crystal; case; functional; remark; result
indium impurity at the CSL Σ5 (310)[001] symmetric tilt boundary in fcc copper; one solute atom per 0.81 nm²; r2SCAN; not checked against measurements; segregation energy to the free surface, referenced to a substitutional solute in bulk Cu, most favourable site on either fracture surface (negative favours segregation) -1.33 eV
sulfur at the coincidence-lattice interface of copper (111) with the nitrogen-terminated (0001) face of WC-type TaN; one solute atom per 0.66 nm², matched at 4:3 surface cells, rotated by 30°, TaN strained by -0.6% and -0.6%; r2SCAN; "not checked against measurements; an idealized interface, with no sites tried inside the TaN; the fracture surfaces are metastable; the host has moments that may be an artifact"; free-surface segregation energy of a solute from a substitutional site in bulk Cu to the TaN fracture surface (negative if bound) -2.15 eV